Crystal & Space group & Functional & Remark & Result & experimental value \\
\hline
CeCu₂Si₂ & I4/mmm, no. 139 & rVV10 & - & bulk modulus 111 GPa & bulk modulus 120 GPa \\
LiMgVO₄ & Cmcm, no. 63 & revPBE+D3 & of the electrons alone, at long wavelengths & refractive index 1.89; birefringence 0.0222 & - \\